DFT results

We ran HSE06 on r2SCAN geometries on an O atom (bonded to 2 In, 1 Ga and 1 Zn; to 3 In, 1 Ga and 1 Zn without the defect; 2.70 Å from the defect) at an O vacancy holding two H (charge 0; as two H on metals; the missing O was bonded to 1 In, 2 Ga and 1 Zn; nearest metals Ga at 1.7 Å, Zn at 1.8 Å, In at 2.2 Å, Ga at 3.1 Å and In at 3.7 Å) in amorphous In-Ga-Zn oxide (In:Ga:Zn = 2:1:1) (remark: such values missed their lab check; a learned potential made the glass) and found that its quadrupole coupling C_Q of ¹⁷O is 3.23 MHz.